DFT results

| compound | symmetry | functional | result |
|---|---|---|---|
| niobium silver carbide (Nb2AgC) | P63/mmc, #194 | MS-PBEl | density of states within about 0.2 eV of the Fermi level 0.520 states/eV per atom |
| Ir3Pt intermetallic | P4/mmm, #123 | HSE06 | density of states within about 0.2 eV of the Fermi level 0.740 states/eV per atom; mean Fermi velocity 6.657 10⁵ m/s |